First-principles data

r²SCAN predicts that Sn on the B site (Sn_B) in cubic boron monophosphide (in the q = +1 charge state) has a d(Sn–P) for the 4 closest P atoms of 2.32 Å and a Sn–P bond-stretching stiffness for each of the 4 P atoms closest to Sn of 15.6 eV/Å².